Formula  Symmetry  Method  Energy of formation [eV/atom]
D022 Al3Nb  -  PBEsol  -0.4
PbRb2Se2  No. 72  PET-OMAD-S (machine-learned potential)  -0.8